DFT results

Q: What does r2SCAN give for Pu5AgHg2 [I4/mcm, no. 140]?
A: The D_calc is 13.30 g/cm3, the E_hull (compound itself excluded from the hull) is 28 meV/atom, the cohesive energy (E_coh) is 2.69 eV/atom and the Fermi-level density of states is 1.50 per eV per atom.

Task: estimate the r2SCAN result for CaMnBeP2 [P-3m1, no. 164].
Answer: formation energy from the elements -0.90 eV/atom

Task: estimate the r2SCAN+rVV10 result for MgMoF8 [P2/c, no. 13].
Answer: D_calc 3.52 g/cm3, E_hull (compound itself excluded from the hull) 31 meV/atom and cohesive energy (E_coh) 4.52 eV/atom

Q: What does r2SCAN+rVV10 give for MgPNS2 [P21/c, no. 14]?
A: The D_calc is 2.46 g/cm3, the E_hull (compound itself excluded from the hull) is 96 meV/atom and the cohesive energy (E_coh) is 4.14 eV/atom.

Q: What does r2SCAN+rVV10 give for Te4SO4 [P-1, no. 2] (NSP calculation)?
A: The average volume per atom is 21.5 Å³ per atom.

Q: What does r2SCAN+rVV10 give for the (111) surface of Y4CoPd3Sb4 [P-43m]?
A: The surface energy is 1.59 J/m².

Q: What does r2SCAN give for InGe2 [C2/m, no. 12]?
A: The average volume per atom is 25.4 Å³ per atom.

Task: estimate the r2SCAN result for TaFeAl2 [P-1, no. 2].
Answer: maximum local magnetic moment 2.41 μ_B, saturation magnetic polarisation Js 0.00 T, spin polarization ratio at the Fermi energy (absolute value) 0.00 % and energy change from FM to the most stable non-FM ordering -14 meV per magnetic atom

Q: What does r2SCAN+rVV10 give for Au2SnMoS6 [Imm2]?
A: The average volume per atom is 30.5 Å³ per atom.

Task: estimate the r2SCAN+rVV10 result for NiCu2GeP4 [I4/mmm, no. 139].
Answer: average volume per atom 14.1 Å³ per atom

Task: estimate the r2SCAN result for Mg4Si [P-421c, no. 114].
Answer: D_calc 1.92 g/cm3, E_hull (compound itself excluded from the hull) 204 meV/atom, cohesive energy (E_coh) 2.22 eV/atom and Fermi-level density of states 0.39 per eV per atom

Task: estimate the r2SCAN+D4 result for Ti2V(0001) [P-3m1, no. 164].
Answer: WF 3.30 eV